First-principles data

r2SCAN+rVV10 predicts that Pnma TiSi(210) on P4/mbm KAlF4(001) (remark: this method failed a lab check: work of separation) has a work of separation of 0.21 J/m².
r2SCAN with HSE06 band edges gives AuGa on InP(110) (remark: this method failed its lab check) an electron barrier of 0.45 eV and a hole barrier of 0.88 eV.